First-principles data

At the B3LYP-D4/C-PCM level, the intermediate in the aqueous cleavage of the Si-O bond of Si(OH)3-OZr(OH)3 (a cluster model of a silicate of Zr) by H3PO4 (3 further explicit waters, etchant at 1 mol/L, associative path; at this point: adduct) shows a Si-O distance (bond to the leaving group) of 1.821 Å.

According to scalar-relativistic ωB97M-V, an isolated Ag⁰–I⁰ atom pair (lowest-energy state found, with respect to the isolated atoms) (remark: not checked against measurements) has an interaction energy (2.4 Å apart) of -2.579 eV.

At the HSE06 on r2SCAN geometries level, an In atom (neighbours O at 2.09, 2.18, 2.19, 2.34, 2.34 and 2.40 Å; nearest metal Ga at 2.99 Å; 5.04 Å from the defect) at an O vacancy (charge +1; the missing O was bonded to 2 In and 1 Zn; nearest metals In at 2.1 Å, Zn at 2.5 Å, In at 2.5 Å, Ga at 3.1 Å and Ga at 3.6 Å) in low-density amorphous InGaZnO$_4$ (4.75 g/cm³) (remark: not checked against measurements; a learned potential made the glass; this method's Ga and In couplings were 30 to 70% too small in two measured radicals; the isotropic part lacks core polarization; this form is never the stable one in HSE06) shows an isotropic ¹¹⁵In hyperfine coupling of 241 MHz, a principal ¹¹⁵In hyperfine value (smallest in size) of 233 MHz, a principal ¹¹⁵In hyperfine value (middle in size) of 234 MHz and a principal ¹¹⁵In hyperfine value (largest in size) of 255 MHz.

At the PBEsol on HSE06 geometries level, the ($\mathrm{B_{Si}}$–$\mathrm{Mn_{i}}$) defect complex in diamond cubic elemental silicon (Fd-3m) (charge 0, spin 2, about Cs symmetry, nucleus: Si with 1 B at 2.08 Å and 3 Si at 2.39 Å, 4.32 Å from the atom with the most spin) (remark: the isotropic part lacks core polarization) shows an isotropic ²⁹Si hyperfine coupling a of -10.5 MHz and an axial ²⁹Si hyperfine coupling b (A∥ = a + 2b) of -0.83 MHz.

According to r2SCAN+rVV10//rev-vdW-DF2, the reaction TiBr3* → TiBr2* + Br* on Al-terminated Al3Ti(110) (remark: this method puts whole depositions too far uphill; may include the slab's own magnetism; the program warned about an electronic state) has a reaction energy (each species adsorbed separately) of 0.20 eV.

According to RPBE ΔSCF on r2SCAN+rVV10 geometries, a C atom (bonded to 3 H and O) of intact adsorbed MeOH on clean Co(0001) (adsorbate coverage of 1.19 per nm²) (remark: not checked against measurements) has a core-level C 1s binding-energy shift (relative to C bonded to 3 H and O in gaseous MeOH, after adding the adsorbate-free surface's work function) of -1.33 eV.

According to ωB97X-D3(BJ), gaseous In(NCO)⁺ (doublet, cation of: (isocyanato)indium) has a zero-point energy of 0.291 eV, a lowest harmonic wavenumber of 51 cm-1 and a highest harmonic wavenumber of 1976 cm-1.

According to ωB97M-V//ωB97X-D3(BJ), the gas-phase dissociative electron attachment e⁻ + MgEt(OH) → Mg(OH) + C2H5⁻ (remark: not checked against measurements) has a thermochemical threshold energy at 0 K of 2.75 eV.

At the optB88-vdW//r2SCAN+rVV10 level, bis(cyclopentadienyl)ruthenium adsorbed on a full inhibitor layer of 3-hexyne (bound by hexyne → C6H9* + ½ H2; 2.7 per nm²) on clean Cu(111) (slab cell with a surface area of 1.48 nm²) (remark: not checked against measurements) shows a molecular adsorption energy (negative if bound) of -0.70 eV.

According to DD-RSH-CAM, the point defect $\mathrm{N_{i}}$ in indium monoantimonide-I (remark: an unsure finite-size correction; a lower state may be missing; spin-orbit coupling matters here, and is left out; this method missed its lab check) has a transition level above valence band (+1/0) of 0.17 eV and a transition level below conduction band (+1/0) of 0.27 eV.

At the r2SCAN-D4//ωB97X-D3(BJ) level, the ScF$_2$ + F⁻ channel of DEA to gaseous ScF$_3$ (remark: not checked against measurements) shows a thermochemical threshold energy at 0 K of 3.49 eV.

At the scalar-relativistic r2SCAN level, an isolated Fe⁰–Co⁰ atom pair (positive sign corresponds to δ+ on Co, lowest electronic state obtained) shows a dipole moment (1.2 Å apart) of -0.05 D, a dipole moment (1.3 Å apart) of -0.67 D, a dipole moment (1.4 Å apart) of -0.26 D, a dipole moment (1.5 Å apart) of -0.26 D, a dipole moment (1.6 Å apart) of -0.23 D and a dipole moment (1.8 Å apart) of -0.29 D.

According to RPBE, W/Pt(111) (single adatom) (no chemical reaction with the support) (remark: the same calculation in r2SCAN+rVV10 missed its lab check) has a binding energy against the free atom (positive if bound) of 5.89 eV.

At the transition-state theory on CCSD(T)//PBE0-D3(BJ) level, the gas-phase reaction TiH(OtBu)3 → Ti(OtBu)2 + tBuOH (remark: not checked against measurements; the saddle lies below the separated products; the products need a change of spin) shows a log10 of the high-pressure rate constant in s⁻¹ (200 °C) of -12.0, a log10 of the high-pressure rate constant in s⁻¹ (300 °C) of -7.4 and a log10 of the high-pressure rate constant in s⁻¹ (400 °C) of -4.1.

According to optB88-vdW on rev-vdW-DF2 geometries, an ordered monolayer of the thiol C4H10S (R-SH → RS* + ½ H2, R = butyl) on bare TiN(100) (4.48 molecules per nm², 2 per cell) (remark: this kind of calculation missed its lab check; such changes were mostly too negative; noisy by about 0.05 eV) has a change in work function on coating of 0.90 eV.

According to DFT (r2SCAN), an In atom (bonded to 5 O at 2.02 to 2.29 Å) in In-Ga-Zn oxide (amorphous, 2:2:1 metal atomic ratio) (quenched structure 1, no defects) (remark: such values missed their lab check, which had only other elements; a learned potential made the glass) has a quadrupole coupling C_Q of ¹¹⁵In of -189 MHz and a field-gradient asymmetry η of 0.72.